First-principles data

1. reaction cyclo[C(CH2CH3)(SiCl3)CHCHCHCH]* → (EtCp)* + SiCl3* on Ni/Si-terminated NiSi(010) (axes b < a < c): harmonic transition-state theory on rev-vdW-DF2 (remark: this method missed its lab check on barriers; the barrier may be too low, as DFT didn't follow the whole path) log10 of the forward rate constant in s⁻¹ at 200 °C -4.5, log10 of the forward rate constant in s⁻¹ at 300 °C -1.1, log10 of the forward rate constant in s⁻¹ at 400 °C 1.3, log₁₀(k_−1/s⁻¹), reverse step, per site with θ = 1 for each reacting adsorbate, T = 300 °C -8.9, log10 of the probability of reaction per surface impingement from the gas at 300 °C -2.7
2. CH<sub>3</sub>N(CH<sub>2</sub>)CH<sub>2</sub>O* → CH<sub>3</sub>N(CH<sub>2</sub>)CHO* + H* on Cu(111): harmonic transition-state theory on rev-vdW-DF2 (remark: this method missed its lab check on barriers) log10 of the forward rate constant in s⁻¹ at 200 °C 8.6, log10 of the forward rate constant in s⁻¹ at 300 °C 9.5, log10 of the forward rate constant in s⁻¹ at 400 °C 10.1, log₁₀(k_−1/s⁻¹), reverse step, per site with θ = 1 for each reacting adsorbate, T = 300 °C 6.2
3. reaction Ru(C6H6)(chd)* → Ru(chd)* + C6H6* on Ru(0001) precovered with 1.3 chd per nm², 1.59 nm² cell, chd: 1,3-cyclohexadiene: harmonic transition-state theory on r2SCAN+rVV10//rev-vdW-DF2 (remark: the same calculation in rev-vdW-DF2 missed its lab check on clean surfaces' barriers; the search may have missed a lower arrangement of the layer; the path may rise further; only an estimate, as no saddle converged; may be too fast, as any rise to the separated fragments isn't counted) log10 of the forward rate constant in s⁻¹ at 200 °C 4.4, log10 of the forward rate constant in s⁻¹ at 300 °C 5.8, log10 of the forward rate constant in s⁻¹ at 400 °C 6.9
4. elementary step Al(CH<sub>3</sub>)<sub>3</sub>* + TiCl<sub>4</sub>* → Al(CH<sub>3</sub>)<sub>3</sub>Cl* + TiCl<sub>3</sub>* on Al-terminated Al<sub>3</sub>Ti(110): harmonic transition-state theory on r2SCAN+rVV10//rev-vdW-DF2 (remark: the same calculation in rev-vdW-DF2 missed its lab check on barriers; further bonds break past the saddle) 200 °C forward rate constant per site at unit coverages, log10(k/s⁻¹) -1.7, 300 °C forward rate constant per site at unit coverages, log10(k/s⁻¹) 1.0, 400 °C forward rate constant per site at unit coverages, log10(k/s⁻¹) 3.0
5. H abstraction from adsorbed AlH<sub>2</sub>(N(CH<sub>3</sub>)<sub>3</sub>), giving AlH(N(CH<sub>3</sub>)<sub>3</sub>)* + H*, on Al-terminated RuAl(100): harmonic transition-state theory on optB88-vdW//rev-vdW-DF2 (remark: the same calculation in rev-vdW-DF2 missed its lab check on barriers) log10 of the forward rate constant in s⁻¹ at 200 °C 4.3, log10 of the forward rate constant in s⁻¹ at 300 °C 5.9, log10 of the forward rate constant in s⁻¹ at 400 °C 7.1, log₁₀(k_−1/s⁻¹), reverse step, per site with θ = 1 for each reacting adsorbate, T = 300 °C 10.4
6. the reaction PF2O* → PF2* + O* on Ir(111): harmonic transition-state theory on RPBE//rev-vdW-DF2 log10 of the forward rate constant in s⁻¹ at 200 °C -7.5, log10 of the forward rate constant in s⁻¹ at 300 °C -3.9, log10 of the forward rate constant in s⁻¹ at 400 °C -1.4, log₁₀(k_−1/s⁻¹), reverse step, per site with θ = 1 for each reacting adsorbate, T = 300 °C 0.8
7. elementary step AlCl4* → AlCl3* + Cl* at the Al/Co-terminated (110) surface of CoAl: harmonic transition-state theory on rev-vdW-DF2 (remark: this method missed its lab check on barriers; a bond is so stretched that an adsorbate may be little more than its pieces; the barrier may be too low, as DFT didn't follow the whole path) log10 of the forward rate constant in s⁻¹ at 200 °C 9.3, log10 of the forward rate constant in s⁻¹ at 300 °C 9.8, log10 of the forward rate constant in s⁻¹ at 400 °C 10.2
8. dissociation of adsorbed Al(CH<sub>3</sub>)<sub>3</sub>F into Al(CH<sub>3</sub>)<sub>3</sub>* and F* on Al-terminated Al<sub>3</sub>Ta(110): harmonic transition-state theory on RPBE//rev-vdW-DF2 (remark: only an estimate, as no saddle converged) log10 of the forward rate constant in s⁻¹ at 200 °C 6.1, log10 of the forward rate constant in s⁻¹ at 300 °C 7.3, log10 of the forward rate constant in s⁻¹ at 400 °C 8.1, log₁₀(k_−1/s⁻¹), reverse step, per site with θ = 1 for each reacting adsorbate, T = 300 °C 10.6
9. the reaction CH2CO* → CH2* + CO* on Mo(111): harmonic transition-state theory on RPBE//rev-vdW-DF2 log10 of the forward rate constant in s⁻¹ at 200 °C 5.9, log10 of the forward rate constant in s⁻¹ at 300 °C 7.1, log10 of the forward rate constant in s⁻¹ at 400 °C 8.0, log₁₀(k_−1/s⁻¹), reverse step, per site with θ = 1 for each reacting adsorbate, T = 300 °C 6.8, log10 of the probability of reaction per surface impingement from the gas at 300 °C 0.0
10. dissociation of adsorbed CNH into adsorbed CN and H on the N/Ti-terminated TiN(100) surface: harmonic transition-state theory on optB88-vdW//rev-vdW-DF2 (remark: the same calculation in rev-vdW-DF2 missed its lab check on barriers) log10 of the forward rate constant in s⁻¹ at 200 °C 9.7, log10 of the forward rate constant in s⁻¹ at 300 °C 10.7, log10 of the forward rate constant in s⁻¹ at 400 °C 11.4, log₁₀(k_−1/s⁻¹), reverse step, per site with θ = 1 for each reacting adsorbate, T = 300 °C 4.3
11. reaction between adsorbed NH<sub>2</sub> and adsorbed O giving adsorbed NH and adsorbed OH on Si-terminated C49-TiSi<sub>2</sub>(021) (indexed with a < c < b): harmonic transition-state theory on r2SCAN+rVV10//rev-vdW-DF2 (remark: the same calculation in rev-vdW-DF2 missed its lab check on barriers) 200 °C forward rate constant per site at unit coverages, log10(k/s⁻¹) 5.3, 300 °C forward rate constant per site at unit coverages, log10(k/s⁻¹) 6.6, 400 °C forward rate constant per site at unit coverages, log10(k/s⁻¹) 7.5, log₁₀(k_−1/s⁻¹), reverse step, per site with θ = 1 for each reacting adsorbate, T = 300 °C 10.6
12. dissociation of adsorbed Mo(NH<sub>3</sub>)Cl into adsorbed Mo(NH<sub>2</sub>)Cl and H on Mo/N-terminated β-Mo<sub>2</sub>N(001): harmonic transition-state theory on r2SCAN+rVV10//rev-vdW-DF2 (remark: the same calculation in rev-vdW-DF2 missed its lab check on barriers) log10 of the forward rate constant in s⁻¹ at 200 °C 4.8, log10 of the forward rate constant in s⁻¹ at 300 °C 5.9, log10 of the forward rate constant in s⁻¹ at 400 °C 6.8
13. the reaction HCOOH* → HCOO* + H* on Rh(111) precovered with 4.0 CH3C per nm², 1.01 nm² cell: harmonic transition-state theory on rev-vdW-DF2 (remark: this method missed its lab check on clean surfaces' barriers) log10 of the forward rate constant in s⁻¹ at 200 °C 12.1, log10 of the forward rate constant in s⁻¹ at 300 °C 12.2, log10 of the forward rate constant in s⁻¹ at 400 °C 12.4, log₁₀(k_−1/s⁻¹), reverse step, per site with θ = 1 for each reacting adsorbate, T = 300 °C 6.4
14. the reaction Al(Me-amd)(CH3)2* → Al(Me-amd)(CH3)* + CH3* on Al-terminated θ-CuAl2(001), Me-amd: N,N'-dimethylacetamidinate: harmonic transition-state theory on r2SCAN+rVV10//rev-vdW-DF2 (remark: the same calculation in rev-vdW-DF2 missed its lab check on barriers; no saddle, as the path falls straight to the products) log10 of the forward rate constant in s⁻¹ at 200 °C 9.1, log10 of the forward rate constant in s⁻¹ at 300 °C 9.5, log10 of the forward rate constant in s⁻¹ at 400 °C 9.8, log₁₀(k_−1/s⁻¹), reverse step, per site with θ = 1 for each reacting adsorbate, T = 300 °C 9.7, log10 of the probability of reaction per surface impingement from the gas at 300 °C 0.0
15. dissociation of adsorbed Ta(NH<sub>2</sub>)I<sub>2</sub> to adsorbed TaI<sub>2</sub> and NH<sub>2</sub> on N-terminated ε-TaN(10-11): harmonic transition-state theory on r2SCAN+rVV10//rev-vdW-DF2 (remark: the same calculation in rev-vdW-DF2 missed its lab check on barriers) log10 of the forward rate constant in s⁻¹ at 200 °C 5.6, log10 of the forward rate constant in s⁻¹ at 300 °C 6.9, log10 of the forward rate constant in s⁻¹ at 400 °C 7.8, log₁₀(k_−1/s⁻¹), reverse step, per site with θ = 1 for each reacting adsorbate, T = 300 °C 3.5
16. reaction Sc(CH3NCH2)(N(CH3)2)2* → Sc(N(CH3)2)2* + CH3NCH2* on Al/Sc-terminated Al3Sc(111): harmonic transition-state theory on rev-vdW-DF2 (remark: this method missed its lab check on barriers) log10 of the forward rate constant in s⁻¹ at 200 °C 8.5, log10 of the forward rate constant in s⁻¹ at 300 °C 9.3, log10 of the forward rate constant in s⁻¹ at 400 °C 9.9, log₁₀(k_−1/s⁻¹), reverse step, per site with θ = 1 for each reacting adsorbate, T = 300 °C 7.8
17. dissociation of adsorbed BN into adsorbed B and N on Si-terminated tetragonal MoSi<sub>2</sub>(112): harmonic transition-state theory on r2SCAN+rVV10//rev-vdW-DF2 (remark: the same calculation in rev-vdW-DF2 missed its lab check on barriers; the surface itself rearranges) log10 of the forward rate constant in s⁻¹ at 200 °C -2.8, log10 of the forward rate constant in s⁻¹ at 300 °C -0.1, log10 of the forward rate constant in s⁻¹ at 400 °C 1.9
18. the reaction SiF2N(CH3)2* → N(CH3)2* + SiF2* on Si-terminated IrSi(011) (axes b < a < c): harmonic transition-state theory on r2SCAN+rVV10//rev-vdW-DF2 (remark: the same calculation in rev-vdW-DF2 missed its lab check on barriers) log10 of the forward rate constant in s⁻¹ at 200 °C 7.0, log10 of the forward rate constant in s⁻¹ at 300 °C 8.1, log10 of the forward rate constant in s⁻¹ at 400 °C 8.9, log₁₀(k_−1/s⁻¹), reverse step, per site with θ = 1 for each reacting adsorbate, T = 300 °C 9.7
19. surface step CH<sub>3</sub>O(ads) → CH<sub>3</sub>(ads) + O(ads) on CsCl-structured RuSi(110) with mixed Ru/Si termination: harmonic transition-state theory on rev-vdW-DF2 (remark: this method missed its lab check on barriers; the program warned about an electronic state) log10 of the forward rate constant in s⁻¹ at 200 °C -1.9, log10 of the forward rate constant in s⁻¹ at 300 °C 0.8, log10 of the forward rate constant in s⁻¹ at 400 °C 2.7, log₁₀(k_−1/s⁻¹), reverse step, per site with θ = 1 for each reacting adsorbate, T = 300 °C -1.6
20. reaction SiC* → C* + Si* on Co/Si-terminated CoSi(100): harmonic transition-state theory on RPBE//rev-vdW-DF2 log10 of the forward rate constant in s⁻¹ at 200 °C 3.2, log10 of the forward rate constant in s⁻¹ at 300 °C 4.8, log10 of the forward rate constant in s⁻¹ at 400 °C 6.0
21. the reaction Co(CH2CHCH2)(CO)3* → Co(CO)3* + CH2CHCH2* on Si-terminated CoSi2(111): harmonic transition-state theory on r2SCAN+rVV10//rev-vdW-DF2 (remark: the same calculation in rev-vdW-DF2 missed its lab check on barriers; an adsorbed state has a lower form, perhaps behind a barrier; DFT didn't follow the whole path) log10 of the forward rate constant in s⁻¹ at 200 °C 3.3, log10 of the forward rate constant in s⁻¹ at 300 °C 4.9, log10 of the forward rate constant in s⁻¹ at 400 °C 6.1
22. decomposition of adsorbed CCHCC to adsorbed CHC and adsorbed C2 on the Co(0001) surface: harmonic transition-state theory on optB88-vdW//rev-vdW-DF2 (remark: the same calculation in rev-vdW-DF2 missed its lab check on barriers) log10 of the forward rate constant in s⁻¹ at 200 °C 0.9, log10 of the forward rate constant in s⁻¹ at 300 °C 3.1, log10 of the forward rate constant in s⁻¹ at 400 °C 4.6, log₁₀(k_−1/s⁻¹), reverse step, per site with θ = 1 for each reacting adsorbate, T = 300 °C 4.5